Computed values

BIT [Cc] by HSE06 → n-type Fermi surface complexity factor Nv*K* from HSE06 1.3, smallest principal electron effective mass (HSE06) 0.76 mₑ, HSE06 conduction-band effective mass in the heavy-mass direction 16.41 mₑ, smallest HSE06 direct gap between the first and second conduction bands near the band edge 0.19 eV, assured electron complexity factor (HSE06) 1.3, assured electron density-of-states effective mass (HSE06) 1.35 mₑ
CrVO4-type InPO4 [Cmcm] by HSE06 → n-type Fermi surface complexity factor Nv*K* from HSE06 1, smallest principal electron effective mass (HSE06) 0.39 mₑ, HSE06 conduction-band effective mass in the heavy-mass direction 0.40 mₑ, assured electron complexity factor (HSE06) 1, assured electron density-of-states effective mass (HSE06) 0.39 mₑ, min[E_CB2(k) − E_CB1(k)] for k near the CBM (HSE06, up to 5 eV) 3.58 eV